Crystal & Space group & Method & D(E$_F$) [per eV per atom] \\
\hline
Mg$_2$YLa & Fm$\bar{3}$m, #225 & r2SCAN meta-GGA & 1.16 \\
AgFe$_2$Hf$_3$ & P4/mmm, #123 & r2SCAN meta-GGA & 0.52 \\
Rh$_4$MnCa$_2$Ge$_3$ & P$\bar{4}$m2, #115 & r2SCAN meta-GGA & 0.38 \\
In$_2$MgLa$_9$ & P4/mmm, #123 & r2SCAN meta-GGA & 1.09 \\
Ca$_2$SbAs$_2$ & P4/mbm, #127 & r2SCAN+rVV10 & 0.27 \\
Ag$_4$CuPd$_7$ & P$\bar{3}$m1, #164 & r2SCAN meta-GGA & 0.72 \\
AgLaSb$_2$ & P4/nmm, #129 & r2SCAN+rVV10 & 0.17 \\
Sc$_6$As$_2$P$_3$Te & C2/m, #12 & r2SCAN meta-GGA & 0.19 \\